Simulation summary

Crystal; Case; Method; Remark; Result
Ti2 cluster adsorbed on clean TiC(100); lowest flat-lying form; r²SCAN+rVV10; -; "shortest Ti-Ti bond length in the cluster 2.63 Å; shortest distance to a surface C atom 2.03 Å; cluster net charge from Bader analysis 1.82 e; cluster-projected net spin moment, Hirshfeld scheme 1.5 μ_B; binding energy of the cluster to the surface, relative to the free cluster in the same frozen geometry (positive if bound) 6.42 eV"
unsupported 6-cation-layer (001) slab cleaved from ferroelectric o-Hf₀.₅Zr₀.₅O₂ (Pca21); polar axis c, Hf and Zr in alternate planes, with 1 × (O replaced by N on the positive face and H⁺ added on the negative face) per 26 Å² cell; r²SCAN on r²SCAN+rVV10 geometries; not checked against measurements; "E_surf (mean of both faces, relative to the crystal and free NH3 and H2O at 0 K) 2.42 J/m^2; total energy referenced to the monoclinic (P21/c) bulk crystal and isolated NH₃ and H₂O at T = 0 K 720.9 meV per cation; energy of the parent bulk crystal relative to the bulk monoclinic (P21/c) phase 55.3 meV per cation"
a-In-Zn-O (cation ratio In:Zn = 1:1); "O atom (bonded to 2 In and 1 Zn; 2.74 Å from the defect) at interstitial H (charge -1; as H on metal; nearest metals Zn at 1.7 Å, In at 1.8 Å, Zn at 2.7 Å, Zn at 2.8 Å and Zn at 2.8 Å)"; r2SCAN; "such values missed their lab check; a learned potential made the glass; usually not the lowest form at this charge"; "¹⁷O quadrupolar coupling constant C_Q 4.15 MHz; asymmetry parameter η of the electric field gradient tensor 0.22"
sapphire (alumina); gold on the aluminum site, in its lowest form at each charge; r2SCAN; not checked against measurements; "Ω_rel for q = -1 with E_F at the valence-band maximum 13.8 Å³; relaxation volume ΔV_rel of the -1 charge state, Fermi energy at the conduction band edge 5.8 Å³"
loss of one H atom from adsorbed CH₃C(C)CH₂ to the surface, forming CH₃C(C)CH* and H*, on Al-terminated RuAl(100); -; RPBE//rev-vdW-DF2; not checked against measurements; Δ_rE for separately adsorbed species 0.38 eV
Ru(CH2CHCH2)2(cod) adsorbed on Ru(0001); cod: 1,5-cyclooctadiene; RPBE//rev-vdW-DF2; the same calculation in rev-vdW-DF2 missed its lab check; "adsorption energy ΔE_ads (exothermic negative) 0.48 eV; reaction energy of formation from solid ruthenium, gaseous CH₄ and gaseous H₂ 17.60 eV"
capture of a free electron by vapor-phase FeCl₂(CO) with dissociation to FeCl₂⁻ + CO; -; r²SCAN-D4//ωB97X-D3(BJ); not checked against measurements; thermochemical threshold at 0 K -1.32 eV
the reaction TaF5* + H* → TaF4* + HF* on Al-terminated Al3Ta(110); -; harmonic transition-state theory on r²SCAN+rVV10//rev-vdW-DF2; "the same calculation in rev-vdW-DF2 missed its lab check on barriers; the saddle has no imaginary mode on a rigid slab"; "log10 of the forward rate constant in s⁻¹ at 200 °C, per site at unit coverages -5.1; log10 of the forward rate constant in s⁻¹ at 300 °C, per site at unit coverages -2.0; log10 of the forward rate constant in s⁻¹ at 400 °C, per site at unit coverages 0.1; log10(k_rev/s⁻¹) at 300 °C, per site at unit coverages 8.0"
model 2 of an amorphous SiO₂ film on amorphous InGaZnO₄; "Si atom (bonded to 3 O at 1.62 to 1.64 Å and 1 In at 2.65 Å; 1.3 Å from the defect's centre; 1.2 Å into the amorphous SiO2 from the interface) at an O vacancy (charge 0; 0.4 Å into the amorphous SiO2 from the interface) in a stack"; PBEsol ΔSCF on HSE06 geometries; "atoms' shifts narrowly missed their lab check; one small model of the interface; includes a wider rearrangement of the stack; the frozen core made Si's shifts 12% too large in test molecules"; "Si 2p CLS vs. the same atom with the defect absent -1.07 eV; initial-state term of ΔE_B(Si 2p) relative to the same atom in the defect-free model -0.33 eV; final-state term of ΔE_B(Si 2p) relative to the same atom in the defect-free model -0.74 eV"
one palladium atom on free-standing graphene with a six-atom hole (one ring) whose 6 rim atoms are replaced by oxygen; -; rev-vdW-DF2 on r²SCAN+rVV10 geometries; not checked against measurements; through-sheet diffusion barrier from where the atom lands 1.10 eV
amorphous Ga-Zn oxide (Ga:Zn = 1:2); "O atom (bonded to 2 Ga and 2 Zn; 3.38 Å from the defect) at an O vacancy (charge 0; the missing O was bonded to 2 Ga and 2 Zn; nearest metals Ga at 1.6 Å, Ga at 1.7 Å, Zn at 2.6 Å, Zn at 2.8 Å and Zn at 3.3 Å)"; r2SCAN; "such values missed their lab check; a learned potential made the glass; includes a lasting rearrangement of the glass"; "¹⁷O quadrupolar coupling constant C_Q -2.53 MHz; asymmetry parameter η of the electric field gradient tensor 0.85"
Cu(P(CH3)3)(acac) adsorbed on Cu(111); acac: acetylacetonate; optB88-vdW//rev-vdW-DF2; the same calculation in rev-vdW-DF2 missed its lab check; "adsorption energy ΔE_ads (exothermic negative) -2.01 eV; energy of formation from Cu(s), CH₄(g), H₂O(g), PH₃(g) and H₂(g) 4.81 eV"
Rh(OAc)(g) dissociating to Rh(g) and OAc(g); -; r²SCAN-D4//ωB97X-D3(BJ); "not checked against measurements; a ground state's spin is unsure; an atom's spin-orbit lowering may be too small"; D_0 3.34 eV
amorphous indium gallium zinc oxide with an atomic ratio of In:Ga:Zn = 4:1:1; "O atom (neighbours In at 2.10 Å (which has 5 O), In at 2.12 Å (5 O), In at 2.12 Å (5 O), In at 2.52 Å (6 O); 2.74 Å from the defect) at an O vacancy (charge +2; the missing O was bonded to 3 In and 1 Zn; nearest metals In at 2.3 Å, In at 2.4 Å, In at 2.4 Å, Zn at 2.7 Å and Ga at 3.6 Å)"; r²SCAN with a full core hole; "such values missed their lab check; a learned potential made the glass; includes a lasting rearrangement of the glass"; "E_onset(with defect) − E_onset(without defect) for the same atom's O K-edge absorption -0.21 eV; O K-edge XAS centroid shift vs. the same atom in the defect-free structure 0.03 eV"
CH₃-terminated amorphous SiO₂ (4.1 Si-CH₃ nm⁻²); "C atom (in C4H8O; bonded to 2 H and 2 C; one of 2 alike) of reacted butanal (turned into C5H11O (with CH3 from the slab, on Si)), coverage 0.69 per nm²"; r²SCAN ΔSCF on r²SCAN+rVV10 geometries; "not checked against measurements; one small patch, and a learned potential made the glass; other products may be lower"; "core-level C 1s binding-energy shift (relative to C bonded to 2 H and 2 C in gaseous butanal, 1.50 and 1.52 Å from its heavy neighbours) -1.74 eV; initial-state part of the C 1s shift (relative to C bonded to 2 H and 2 C in gaseous butanal, 1.50 and 1.52 Å from its heavy neighbours) -0.86 eV; final-state (screening) part of the C 1s shift (relative to C bonded to 2 H and 2 C in gaseous butanal, 1.50 and 1.52 Å from its heavy neighbours) -0.88 eV"
Cu(001)–Ir(001) junction of two fcc metals; listed from the bottom up, coherent, strained by up to 3.8%, close-packed rows parallel; PBEsol with spin–orbit coupling + Landauer transport; "the same calculation in r2SCAN missed its lab check; an idealized interface"; "areal resistance 0.693 fΩ m²; average probability that an electron coming from the lower Cu is reflected 34.4 %; mean electron reflection probability for incidence from the upper Ir 65.0 %; ballistic Landauer conductance per unit area 0.7167 ×10¹⁵ S/m²"